Simulation summary

monoclinic BaBiO3 (space group C2/m) | HSE06 with spin-orbit coupling | offset of the lowest direct bandgap above the fundamental bandgap (HSE06 hybrid functional with spin–orbit interaction) 1.12 eV | HSE06 energy gap without minus with spin-orbit interaction 0.09 eV
K$_{4}$CdP$_{2}$ (space group R$\bar{3}$m) | DFT-HSE06 | calculated energy band gap 1.5 eV
MoCoP$_{2}$(10$\bar{1}$4) surface (space group P6$_{3}$/mmc), spin-paired calculation | DFT-PBEsol | work function Φ 5.0 eV
Heusler Co$_{2}$HfGa(210) surface | DFT-r2SCAN | surface energy σ 2.5 J/m²
Sr3In4Pb (space group Cmcm) | DFT-PBEsol | B$_{0}$ 37 GPa
LN-type ZnSnO$_{3}$ | DFT-HSE06 | calculated lowest direct bandgap 3.15 eV [observed: band gap 3.4 eV]
ZnIn$_{2}$GeN$_{4}$(110) surface (space group I$\bar{4}$2m) | HSE06, as a correction to r²SCAN+rVV10 (remark: from the mean of two faces 0.9 eV apart) | ionization energy I from DFT-HSE06 6.18 eV | E$_{vac}$ − E$_{CBM}$ (HSE06, most stable face) 4.49 eV
MoCd$_{7}$Sn$_{8}$Sb$_{8}$As$_{8}$ (space group P1) | r²SCAN+rVV10 | E$_{form}$ 0.0 eV/atom
ordered Mg$_{0.4}$Hg$_{0.4}$Cd$_{0.2}$Se (space group I$\bar{4}$m2) | DFT-HSE06 | calculated lowest direct bandgap 1.30 eV
Sr$_{3}$Pt$_{2}$Ga (space group Cmcm) | DFT-r2SCAN | shear elastic modulus 21 GPa | modulus of elasticity 53 GPa
Ag2MgSiS4 (space group Pc), (110) surface | r²SCAN+rVV10 (remark: perhaps lowered by a distortion) | surface energy σ 0.5 J/m²
TiTe3 (space group P21/m) | rev-vdW-DF2 | mean atomic volume 27 A^3/atom
perovskite-type LaRh$_{3}$B | DFT-r2SCAN | equilibrium crystal shape (ECS) elongation 1 | flatness of the equilibrium crystal shape 1 | relative area of the most exposed facet family in the Wulff construction 48 % | weighted surface energy of the Wulff shape 1.857 J/m² | formation energy of a 5 nm nanoparticle -0.511 eV/atom | sphericity Ψ of the equilibrium particle shape 0.97
SnTe$_{2}$ (space group P$\bar{3}$m1) | optB88-vdW | mean atomic volume 32 A^3/atom
SrZnO$_{2}$ (space group Pnma) | r²SCAN+rVV10 | equilibrium crystal shape (ECS) elongation 1.02 | flatness of the equilibrium crystal shape 1.02 | relative area of the most exposed facet family in the Wulff construction 38 % | weighted surface energy of the Wulff shape 1.13 J/m² | formation energy of a 5 nm nanoparticle -2.252 eV/atom | sphericity Ψ of the equilibrium particle shape 0.914
Ag$_{2}$CdGeTeSe$_{3}$ (space group P1), carriers: holes | DFT-HSE06 | HSE06 hole effective mass along the lightest direction 0.38 m₀ | largest eigenvalue of the HSE06 hole effective mass tensor 1.06 m₀ | assured DOS mass m$_{d}$* for holes from HSE06 0.52 m₀ | valence-band N$_{v}$*K* at the HSE06 level 0.9 | assured valence-band Fermi surface complexity factor N$_{v}$*K* from HSE06 0.9 | minimum same-k energy spacing between the topmost valence band and the next near the valence band maximum in HSE06 0.10 eV
Sr$_{2}$Sb$_{2}$O$_{7}$ weberite | DFT-r2SCAN | ε$_{∞}$ (r2SCAN) 3.70
ZrCuGa (space group P63/mmc) | DFT-r2SCAN | calculated energy band gap 0.0 eV
Ti$_{3}$GeO$_{8}$ (space group P2/m) | PBE0 | E$_{form}$ -2.8 eV/atom
PtS$_{2}$(0001) surface (space group P$\bar{3}$m1) | r²SCAN+rVV10 | ionisation energy 6.0 eV
Ba$_{17}$Cr$_{12}$SnS$_{36}$ (space group P1) | DFT-HSE06 | E$_{form}$ -1.7 eV/atom
ZnHf$_{4}$N$_{3}$ (space group P6$_{3}$/mmc) | r²SCANh | calculated energy band gap 0.0 eV
ordered In$_{0.75}$Al$_{0.25}$P (space group I$\bar{4}$2m) | TASK | calculated energy difference ΔE$_{g}$ between the smallest direct and fundamental band gaps in TASK 0.00 eV
FePb$_{2}$(112) surface (space group I4/mcm) | DFT-r2SCAN | surface energy σ 0.5 J/m²